Simulation summary

(001)-oriented fluorinated monoclinic HfO₂ with 7.6 bridging F per nm², then modified by 0.9 exchanges per nm² of O for 2 F, recoil ejection of HfF from the surface, collective outward-normal kick to HfF including bridging ligands, 5 Hf-O, 1 Hf-F and 1 F-Hf surface bonds, Hf 2.23 Å below the highest atom, 1.06 nm² cell, 0 K by r²SCAN (remark: not checked against measurements) → single-point removal energy of neutral HfF with no geometry optimization 21.77 eV